DFT results

CuAu-ordered Ga2AsP, neutral vacancy on the As sublattice (V_As), under arsenic-rich conditions by r²SCAN => defect formation energy 3.73 eV
Sn2Rh4Ni2B in I4/mmm, neutral vacancy on the B sublattice (V_B), under boron-rich conditions by r²SCAN => defect formation energy 1.64 eV
Au2ZnF8 in P21/c, neutral vacancy on the Zn sublattice (V_Zn), under zinc-rich conditions by r²SCAN => defect formation energy 8.29 eV
tetragonal double perovskite GaSr2SbO6, neutral vacancy on the Sb sublattice (V_Sb), under antimony-rich conditions by r²SCAN => defect formation energy 10.74 eV
Ag2GaAlO4 in P-3m1, neutral Ag vacancy, Ag-rich by r²SCAN => defect formation energy 1.49 eV
SrZnSe2O6 in P21/c, neutral vacancy on the Se sublattice (V_Se), Wyckoff position 4e at (0.47, 0.5, 0.72), Se-rich limit by r²SCAN (remark: ends as another defect, in which one O atom has moved into the empty site) => defect formation energy 4.78 eV
NiTmC2 in Amm2, neutral vacancy on the C sublattice (V_C), under carbon-rich conditions by r²SCAN => defect formation energy 1.81 eV
NiPS3 in R-3, neutral S vacancy, S-rich by r²SCAN+rVV10 => defect formation energy 1.45 eV
fergusonite YNbO4 in C2/c, neutral Nb vacancy, Nb-rich by r²SCAN (remark: ends as O on Nb's site beside a vacancy of O) => defect formation energy 14.18 eV
Y2PtSi3 in P6/mmm, neutral Pt vacancy, Pt-rich by r²SCAN => defect formation energy 3.14 eV
spinel Co2NiS4, neutral vacancy on the Ni sublattice (V_Ni), under nickel-rich conditions by r²SCAN => defect formation energy 1.78 eV
Bi2Si3O9 in P63/m, neutral vacancy on the O sublattice (V_O), 12i site at (0.08, 0.66, 0.61), O-rich conditions by r²SCAN => defect formation energy 4.84 eV
Al7C3N3 in P63mc, neutral vacancy on the N sublattice (V_N), 2b site (1/3, 2/3, 0.98), N-rich conditions by r²SCAN => defect formation energy 4.38 eV
ZnLi2Br4 in Pnma, neutral vacancy on the Li sublattice (V_Li), Li-rich growth conditions, 4c site at fractional coordinates (0.23, 0.25, 0.5) by r²SCAN => defect formation energy 4.55 eV
V3Se4 in C2/m, neutral vacancy on the vanadium sublattice (v_V), 2a site (0, 0, 0), V-rich conditions by r²SCAN => defect formation energy 2.30 eV
Al2ZnS4 in Fd-3m, neutral vacancy on the S sublattice (V_S), under sulfur-rich conditions by r²SCAN => defect formation energy 4.02 eV
LaCuIn in P-62m, neutral Cu vacancy, site 2d at 1/3 2/3 0.5, Cu-rich by r²SCAN => defect formation energy 0.42 eV
La6ZnSb2 in P-62m, neutral Sb vacancy, Sb-rich by r²SCAN+rVV10 => defect formation energy 4.29 eV
TaAlO4 in Pbcn, neutral vacancy on the Ta sublattice (V_Ta), under tantalum-rich conditions by r²SCAN => defect formation energy 16.75 eV
rhombohedral NbLiO3 in R3c, neutral vacancy on the O sublattice (V_O), under oxygen-rich conditions by r²SCAN => defect formation energy 6.36 eV
Al2CuAgO4 in P-6m2, neutral vacancy on the Ag sublattice (V_Ag), under silver-rich conditions by r²SCAN => defect formation energy 0.07 eV
C12H11CdCl2N5O3 in P-1, neutral Cd vacancy, Cd-rich by r²SCAN+rVV10 => defect formation energy 5.43 eV
Fe4TiSc in F-43m, neutral vacancy on the Ti sublattice (V_Ti), under titanium-rich conditions by r²SCAN => defect formation energy 4.26 eV
CoBaP2O7 in P-1, neutral vacancy on the P sublattice (V_P), 2i site at (0.29, 0.69, 0.9), P-rich conditions by r²SCAN+U => defect formation energy 11.30 eV
hexagonal perovskite Nb4Ba5O15, neutral vacancy on the Ba sublattice (V_Ba), 2d site at (1/3, 2/3, 0.57), Ba-rich limit by r²SCAN => defect formation energy 9.50 eV
SnNa8Sb4 in Fd-3m, neutral vacancy on the Sb sublattice (V_Sb), under antimony-rich conditions by r²SCAN+rVV10 => defect formation energy 1.42 eV
Cu2HfP2 in P-3m1, neutral vacancy on the Cu sublattice (V_Cu), under copper-rich conditions by r²SCAN => defect formation energy 0.27 eV
titanite-type TaAlCaO5, neutral vacancy on the Ca sublattice (V_Ca), under calcium-rich conditions by r²SCAN => defect formation energy 10.69 eV
γ-Si3N4, neutral vacancy on the Si sublattice (V_Si), Wyckoff 16d, x = 0.5, y = 0.5, z = 0.5, silicon-rich growth by r²SCAN => defect formation energy 9.80 eV
wollastonite-1A (CaSiO3), neutral vacancy on the Si sublattice (V_Si), 2i site at (0.23, 0.11, 0.31), Si-rich conditions by r²SCAN => defect formation energy 12.63 eV
AuNb3 in Pm-3n, neutral vacancy on the Nb sublattice (V_Nb), under niobium-rich conditions by r²SCAN (remark: Another defect let the crystal relax to a form that is 4 meV per atom lower, so the crystal may be unstable, though in a metal so small a gain may come from the sampling of k-points) => defect formation energy 1.97 eV
AlGaSb2 in R3m, neutral vacancy on the Ga sublattice (V_Ga), under gallium-rich conditions by r²SCAN+rVV10 => defect formation energy 2.65 eV